Simulation summary

When Ti4Ni2In5 [P2/m] is calculated with r2SCAN, the C46 is 3.0 GPa.
We ran r2SCAN+rVV10 on TaSe2 [Pm] and found that its C46 is 3.0 GPa.
We ran r2SCAN on ScRhSb2 [P-3m1] and found that its C11 is 156 GPa, its C12 is 78.0 GPa, its C13 is 79.5 GPa, its C33 is 146 GPa, its C44 is 71.1 GPa and its C14 is -2.0 GPa.
We ran r2SCAN on orthorhombic Ni$_{2}$Si [Cmcm, No. 63] and found that its C44 is 123 GPa, its C55 is 112 GPa and its C66 is 8.1 GPa.